Ba(NO3)Cl [Pnma], (101) surface, ending in Cl over Ba by DFT (r2SCAN) => outer atoms move out from slab middle (Cl) -0.22 Å
MnRhGe [Ima2], (110) facet, terminated by half a plane of Rh over Mn by DFT (r2SCAN) => outer atoms move out from slab middle (Rh) -0.44 Å
Ag2BeSnS4 [I-42m], (001) surface, ending in half a plane of Ag over 2 S by DFT (r2SCAN) => outer atoms move out from slab middle (Ag) -0.97 Å
BaNd₂NiO₅ [Immm], (010) facet, terminated by 2 O over BaNd₂NiO by r2SCAN+U => outer atoms move out from slab middle (O) -0.57 Å
Bi₂O₂Se [C2/c], (110) facet, terminated by Se over Bi by r2SCAN+rVV10 => outer atoms move out from slab middle (Se) -0.29 Å
hexagonal CdTe, (112̄0) facet, terminated by CdTe over CdTe by r2SCAN+rVV10 => outer atoms move out from slab middle (Cd) -0.61 Å, outer atoms move out from slab middle (Te) 0.21 Å
Tb₃Cu₃Sb₄ [I4̄3d], (110) facet, terminated by half a plane of Sb over TbCu by DFT (r2SCAN) => outer atoms move out from slab middle (Sb) -0.06 Å
Ti₅TaC₆ [C2/m], (101̄) facet, terminated by Ti₅TaC₆ over Ti₅TaC₆ by DFT (r2SCAN) => outer atoms move out from slab middle (C) 0.02 Å, outer atoms move out from slab middle (Ti) -0.09 Å, outer atoms move out from slab middle (Ta) -0.11 Å
AgCdInS₃ [Cm], (010) facet, terminated by AgCdInS₃ over AgCdInS₃ by r2SCAN+rVV10 => outer atoms move out from slab middle (Ag) -0.60 Å, outer atoms move out from slab middle (Cd) -0.48 Å, outer atoms move out from slab middle (In) -0.49 Å
Ba₂TaMoO₆ [Fm3̄m], (110) facet, terminated by 2 O over Ba₂TaMoO₂ by r2SCAN+U => outer atoms move out from slab middle (O) -0.14 Å
CsSnSe3 [P-1], (11-1) surface, ending in Se over Se and SnSe by r2SCAN+rVV10 => outer atoms move out from slab middle (Se) -0.10 Å
MgBe2N2 [P-3m1], (0001) surface, ending in Be over N by DFT (r2SCAN) => outer atoms move out from slab middle (Be) -0.08 Å
BaAg2VS4 [I222], (011) surface, ending in half a plane of Ba over S by DFT (r2SCAN) => outer atoms move out from slab middle (Ba) -0.45 Å
Mg₈Pd₂Zn [C2/m], (100) facet, terminated by half a plane of Zn over Mg by DFT (r2SCAN) => outer atoms move out from slab middle (Zn) -0.35 Å
Co₂Ga₃ [P3̄m1], (011̄1) facet, terminated by Ga over Co by DFT (r2SCAN) => outer atoms move out from slab middle (Ga) -0.25 Å
scottyite (BaCu₂Si₂O₇), (011) facet, terminated by O over O and Si by DFT (r2SCAN) => outer atoms move out from slab middle (O) -0.36 Å